Calculated properties

Li₅SbO₅ [#12], electrons
functional: r2SCAN + SOC
Seebeck coefficient α for a doping density of 1e+18/cm³ at 300 K: -418 μV K⁻¹
Seebeck coefficient α for a doping density of 1e+19/cm³ at 300 K: -227 μV K⁻¹
Seebeck coefficient α for a doping density of 1e+20/cm³ at 300 K: -76 μV K⁻¹

PbMgF6 [R-3], holes
functional: HSE06 + SOC
remark: The holes are so heavy that they may hop rather than move in bands, which the calculation assumes
Seebeck coefficient α for a doping density of 1e+18/cm³ at 300 K: 844 μV K⁻¹
Seebeck coefficient α for a doping density of 1e+19/cm³ at 300 K: 646 μV K⁻¹
Seebeck coefficient α for a doping density of 1e+20/cm³ at 300 K: 448 μV K⁻¹
Seebeck coefficient α for a doping density of 1e+21/cm³ at 300 K: 250 μV K⁻¹